DFT results

Boltzmann equation in r2SCAN+rVV10 predicts that orthorhombic InSmBa2Se5 (Cmc2_1) has a ratio of coherence conductivity κ_c to total lattice thermal conductivity κ_L at 300 K (BTE with the r2SCAN functional) of 7.22 %, a κ_ph anisotropy ratio (max/min, 300 K, r2SCAN-BTE) of 3.34, a 300 K lattice thermal conductivity (LTC) in the lowest-κ direction from r2SCAN Boltzmann transport calculations of 0.89 W/m·K, a mean fractional phonon linewidth at T = 300 K from r²SCAN Boltzmann transport calculations of 1.43 %, an average lattice thermal conductivity at 300 K from the Boltzmann transport equation with r2SCAN of 1.69 W/m·K and a direction-averaged lattice thermal conductivity κ_L for 20 nm grains at 300 K from dispersion-corrected r2SCAN of 0.880 W/m·K.